Task: estimate the HSE result for trigonal NaGaPH in P3m1.
Answer: calculated band gap 2.65 eV

Q: What does HISS give for rhombohedral InGa$_{3}$As$_{2}$Sb$_{2}$ in R3m (using the InAl$_{3}$As$_{2}$Sb$_{2}$ cell parameters) (remark: doubtful)?
A: The calculated band gap is 0.42 eV.

Q: What does HSE12s give for Mg2InBi in P4/mmm?
A: The calculated band gap is 0.00 eV.

Q: What does OFR2 give for trigonal Ta$_{2}$ZrSi$_{2}$C$_{5}$ in P3m1 (using the Ta$_{2}$TiSi$_{2}$C$_{5}$ cell parameters)?
A: The calculated band gap is 0.00 eV.

Task: estimate the HSE result for FeB-type TiSi in Pnma (biaxial ε$_{∥}$ = -0.8%, (100) plane).
Answer: calculated band gap 0.00 eV
In experiments on unstrained TiSi (Pnma), the band gap is 0 eV (metallic, no gap).

Q: What does mBEEF give for orthorhombic Cd$_{4}$S$_{3}$Se in Pmm2?
A: The calculated band gap is 1.62 eV.

Q: What does r2SCAN+rVV10+SOC give for Ti6HfNb2In3 in Cmmm?
A: The calculated band gap is 0.00 eV.

Q: What does rSCAN give for tetragonal Zr$_{2}$Sb$_{2}$S in I4/mmm?
A: The calculated band gap is 0.00 eV.

Q: What does HISS give for Pt2Ni3 in R-3m?
A: The calculated band gap is 0.00 eV.

Q: What does DFT-LDA give for LiTlO in R-3m?
A: The calculated band gap is 1.51 eV.

Task: estimate the HSEsol result for hexagonal SrMgNI in P$\bar{6}$m2.
Answer: calculated band gap 2.32 eV

Q: What does r²SCAN give for rhombohedral MgZrO$_{3}$ in R$\bar{3}$c (remark: doubtful: two programs disagree under PBEsol)?
A: The calculated band gap is 4.73 eV.